Simulation summary

At the DFT (r2SCAN) level, MnFeSn (P-3m1) shows a density of 8.15 g/cm³, an energy above competing phases of 142 meV/atom, a cohesive energy of 3.61 eV/atom and a states at Fermi level of 0.49 per eV per atom. At the r2SCAN+rVV10 level, Sr3ErRhO6 (R-3c) shows a density of 6.83 g/cm³ and an energy above competing phases of -65 meV/atom. Measurements on Mg2Si (antifluorite, Fm-3m) find a density of 2 g/cm³. At the DFT (r2SCAN) level, anticotunnite Mg₂Si shows a density of 2.18 g/cm³, an energy above competing phases of 89 meV/atom, a cohesive energy of 2.81 eV/atom and a states at Fermi level of 0.12 per eV per atom. At the r2SCAN+U level, SrAu₂O₄ (#88) shows a density of 9.22 g/cm³ and an energy above competing phases of -220 meV/atom. At the r2SCAN+rVV10 level, MgPd₃As (#12) shows a density of 9.02 g/cm³, an energy above competing phases of 27 meV/atom, a cohesive energy of 4.18 eV/atom and a states at Fermi level of 0.37 per eV per atom. According to r2SCAN+rVV10, CaRh6Sn4 (P-6m2) has a density of 9.50 g/cm³, an energy above competing phases of 0 meV/atom, a cohesive energy of 5.16 eV/atom and a states at Fermi level of 0.36 per eV per atom. According to DFT (r2SCAN), Hf₃Al₃C (#227) has a density of 9.10 g/cm³, an energy above competing phases of 84 meV/atom, a cohesive energy of 5.94 eV/atom and a states at Fermi level of 0.66 per eV per atom. According to DFT (r2SCAN), DyTcFe (#74) has a density of 10.03 g/cm³, an energy above competing phases of 14 meV/atom and a states at Fermi level of 0.76 per eV per atom. According to DFT (r2SCAN), Ti2NbO (Cmmm) has a density of 6.19 g/cm³, an energy above competing phases of 62 meV/atom, a cohesive energy of 6.07 eV/atom and a states at Fermi level of 0.45 per eV per atom. Measurements on GeTe (R3m) find a density of 6.19 g/cm³ (298 K) and a cohesive energy of 589 kJ/mol (heats of formation). At the r2SCAN+rVV10 level, α-GeTe shows a density of 6.12 g/cm³, an energy above competing phases of 24 meV/atom and a cohesive energy of 3.33 eV/atom. According to DFT (r2SCAN), La2Ga2Pb3 (C2/m) has a density of 8.52 g/cm³, an energy above competing phases of 155 meV/atom, a cohesive energy of 3.65 eV/atom and a states at Fermi level of 0.55 per eV per atom. According to DFT (r2SCAN), SrSmAl₃O₇ (#35) has a density of 4.53 g/cm³ and an energy above competing phases of 10 meV/atom.